crystal & space group & theory & result \\
\hline
NiRuTaO6 & Cmmm & HSE & calculated direct band gap 1.97 eV; theoretical density 7.44 g/cm³; E_hull (compound itself excluded from the hull) 23 meV atom⁻¹ \\
Y2TiO7 & Pnma, #62 & r2SCAN+rVV10 & calculated direct band gap 2.93 eV \\